Calculated properties

crystal & system & theory & remark & result \\
\hline
a-Si3N4 with an areal density of 4.3 per nm² for NH2 and 4.3 per nm² for NH & C6H6 adsorbed, A = 1.16 nm² per cell & r2SCAN+rVV10 & one patch of a glass that a learned potential made; the slab has a lower form & nearest-neighbor distance from the molecule's C to surface H 2.60 Å; net charge of the adsorbed molecule by Bader charge analysis -0.01 e \\
methylated amorphous SiO2 (a model of SiOCH), with 2.8 Si-CH3 and 1.4 OH per nm² & (1,3-cyclohexadiene)(p-cymene)ruthenium adsorbed on a full inhibitor layer of bis(dimethylamino)dimethylsilane (bound by SiMe2(NMe2)2 + H* → SiC4H12N* + C2H7N; 0.7 per nm²), 1.45 nm² cell & r2SCAN+rVV10 & one patch of a glass that a learned potential made; the slab may have a lower form & nearest-neighbor distance from the molecule's C to surface H 2.69 Å; precursor Ru height above the top non-hydrogen atom of the undisturbed layer 0.9 Å; net charge of the adsorbed molecule by Bader charge analysis 0.02 e \\
a-TiO2 (4.1 OH/nm²) & bis(cyclopentadienyl)dimethylhafnium adsorbed, A = 1.46 nm² per cell & r2SCAN+rVV10 & one patch of a glass that a learned potential made & nearest-neighbor distance from the molecule's C to surface H 2.31 Å; net charge of the adsorbed molecule by Bader charge analysis 0.05 e \\